[DFT-r2SCAN] Ru3Pt5 (110) surface in P4/mmm, #123, film 5.8 angstroms in thickness: work function = 5.30 eV
[DFT-HSE06] Nb3Sb2Te5 in I-43m, #217, P replacing Te (4-fold site), 1 out of 20: substitution energy = 1.57 eV